Computed values

formula; space group; functional; activation energy of Cu's diffusion in the perfect crystal, in dynamics under a potential corrected by DFT [eV]; log tracer diffusion coefficient of Cu (or its upper limit) at 600 K in the perfect crystal [log₁₀ of cm²/s]
monoclinic copper selenide Cu₂₇Se₁₆; P2, #3; PET-MAD corrected by r2SCAN, by classical dynamics; 0.21; -5.11
rhombohedral copper selenide Cu₇Se₄; R3̄m, #166; PET-MAD corrected by r2SCAN, by classical dynamics; 0.21; -5.13